Computed values

crystal & space group & functional & result \\
\hline
(2-1-16) Y$_{8}$TiN$_{6}$ surface & R-3 & DFT-r2SCAN & workfunction 2.59 eV \\
Sr$_{2}$TeBr$_{2}$ & P-3m1 & r2SCAN+rVV10 & volume per atom 35.0 Å^3/atom \\
Mn$_{3}$Si$_{2}$Se$_{6}$ & P-31c & DFT-r2SCAN & volume per atom 22.5 Å^3/atom \\
InSiS3 & P-31m & ensemble Monte Carlo (on r2SCAN's valleys corrected by HSE06) & electron ⟨v⟩ over the first 50 nm travelled at F = 100 kV/cm 1.607 10⁷ cm/s; electron drift velocity at 100 kV/cm 1.10 10⁷ cm/s \\